DFT results

According to PET-OMat-S (machine-learned potential), rhombohedral ordered In0.5Sc0.5N (space group R3m) has an elastic stiffness constant C44 of 43.01 GPa, an isotropic Poisson ratio (VRH) of 0.332, a speed of sound (longitudinal, polycrystalline) of 6.175 km/s, a v_t (polycrystal) of 3.099 km/s and a θ_D from elastic constants of 416.3 K.

According to DFT-PBE, cubic InP (space group F-43m) (-1.2% isotropic strain within the (001) plane) has an electron effective mass of 0.06 m₀. Experiment gives unstrained InP (F-43m) an electron mass of 0.08 m_e (300 K).

According to DFT-r2SCAN, tetragonal Ba2GaTaO6 (space group P4/mmm) has a volume of 13.3 Å³/atom.

According to GW (G0W0 from PBE), cubic SrSnO3 (space group Pm-3m) has a calculated band gap of 2.34 eV. When SrSnO3 (perovskite, Pnma) is measured, the optical gap is 4.06 eV.

At the PET-MAD-S 1.6 (machine-learned potential) level, orthorhombic W4Mo3 (space group Fmm2) (-2% uniaxial strain parallel to [010]) shows a volume of 15.7 Å³/atom.

At the DFT-PBEsol level, orthorhombic Cu2SeSO8 (space group Amm2) (-1% isotropic strain within the (001) plane) shows a magnetic moment of 0.17 μB/atom.

At the PBE+U level, monoclinic KMnFeF6 (space group C2/c) shows a max. atomic spin moment m_s of 4.660 Bohr magnetons.

At the HSE03 level, tetragonal ordered FeS0.5Se0.5 (space group P4mm) (remark: doubtful) shows a calculated band gap of 0.00 eV.

According to PET-MAD-S 1.6 (machine-learned potential), hexagonal NbWTe4 (space group P-6m2) (remark: doubtful: it includes the strain energy of another functional's geometry) has a heat of formation of -0.30 eV per atom.

At the DFT-PBEsol level, rhombohedral InScZnO4 (space group R3m) shows an electron effective mass of 0.26 m₀.

According to DFT (LDA), orthorhombic NbMoRuCo (space group Pmmm) (+0.5% isotropic strain within the (100) plane) has a mean density of states in a window of roughly ±0.2 eV centred on E_F of 1.030 states/eV per atom, an average Fermi velocity of 4.627 10⁵ m/s, an E(ε) − E(0) of 0.574 meV/atom and an avg. in-plane stress (+ = tension) of 1.402 GPa.

According to MACE-MPA-0 (machine-learned potential), cubic PbInO3 (space group Pm-3m) has a θ_D from elastic constants of 284.3 K.

According to optB88-vdW, CuAu-ordered Ga0.5Al0.5As (space group P-4m2) has a calculated E_g^dir of 0.763 eV.

According to DFT-r2SCAN, trigonal Hg6SSe2Te3 (space group P3m1) has a heat of formation of -0.19 eV per atom.

According to MACE-MPA-0 (machine-learned potential), tetragonal Ba3Ti2SnO9 (space group P4/mmm) has a heat of formation of -2.91 eV per atom.

According to DFT-PBE, cubic TiSiO4 (space group F-43m) (+0.75% isotropic strain within the (001) plane) has a calculated band gap of 3.94 eV.

At the DFT-PBE level, orthorhombic HoCoB4 (space group Pbam) shows a heat of formation of -0.61 eV per atom.

According to DFT-PBEsol, tetragonal MnFeCo3Ni3 (space group P4mm) has an a-axis lattice constant of 3.483 Å, a lattice parameter c of 6.959 Å, a volumetric mass density of 9.119 g cm⁻³, a ⟨d_NN⟩ of 2.446 Å, a minimum first-shell coordination distance d_min of Co of 2.427 Å and a longest Co bond length in the first coordination shell of 2.469 Å.

According to DFT-PBE, cubic AgCuNiSn (space group F-43m) (+0.5% isotropic strain within the (001) plane) has a volumetric mass density of 9.391 g cm⁻³, a ⟨d_NN⟩ of 2.716 Å, a minimum first-shell coordination distance d_min of Ni of 2.716 Å and a longest Ni bond length in the first coordination shell of 2.716 Å.

According to DFT-r2SCAN, a sheet of CoCl2 (+4% uniaxial strain along a shortest lattice vector, other dimensions held) has a magnetic moment of 1.00 μB/atom.

According to LAK, tetragonal Pt2Co3Ni3 (space group P4mm) (in the unit cell of Fe2Co3Ni3) has a mean density of states in a window of roughly ±0.2 eV centred on E_F of 0.745 states/eV per atom, a spin polarisation in the vicinity of the Fermi level of -66.95 % and a max. atomic spin moment m_s of 2.010 Bohr magnetons.

According to DFT-PBE, tetragonal Li2CuS2 (space group P-4m2) (P-4m2 configuration, 33% heteroatomic pairs) has an a-axis lattice constant of 3.922 Å, a lattice parameter c of 5.399 Å, a volumetric mass density of 2.830 g cm⁻³ and a ⟨d_NN⟩ of 2.372 Å.

According to DFT-PBEsol, Rb2WCl6 (space group Fm-3m) has a heat of formation of -1.47 eV per atom. Experimentally, it has a formation enthalpy of -1.646 eV/atom (single crystal, 298 K).

At the PET-OMat-S (machine-learned potential) level, monoclinic Ta3Si3C5 (space group Cm) shows an isotropic shear modulus μ (Hill approximation) of 119.5 GPa and a Hill Young's modulus E_H of 303.6 GPa.